Simulation summary

compound	space group	theory	result
In(SH)S	Pmn2₁, no. 31	DFT-r2SCAN	average electron effective mass 0.22 m_0
VFeRu₂	Fm3̄m, no. 225	DFT-r2SCAN	bulk elastic modulus 256 GPa
BaCaAu₂	P6₃/mmc, no. 194	DFT-r2SCAN	ΔH_f -0.7 eV per atom
CsCl-type LiHg	-	DFT-r2SCAN	CIE L* 89; a* (CIELAB colour) 1; CIELAB yellow-blue coordinate b* -3; metric chroma C*_ab 3
Cs₂SnI₅Br	I4mm, no. 107	r2SCAN+rVV10 shifted to the HSE06 gap	calculated absorption onset relative to the band gap 0.50 eV; photon energy at which the direct absorption coefficient reaches 10 μm⁻¹ 4.67 eV; absorption coefficient at 589 nm from direct transitions 6.7 per μm; theoretical maximum power conversion efficiency of a 0.5 μm thick solar cell from direct absorption 20.5 %
SnSbSe	R3̄m, no. 166	r2SCAN+rVV10 shifted to the HSE06 gap	index of refraction at 589 nm for light polarized perpendicular to the c-axis 4.98; refractive index n_c at 589 nm 4.05
WMo₃	R3̄m, no. 166	DFT-r2SCAN	Im ε_inter at ħω = 3 eV 24; Im ε_inter at ħω = 5 eV 26
HfTi₂Rh₃	P4/mmm, no. 123	DFT-r2SCAN	450 nm reflectance 46 %; 550 nm reflectance 49 %; 633 nm reflectance 52 %; 650 nm reflectance 53 %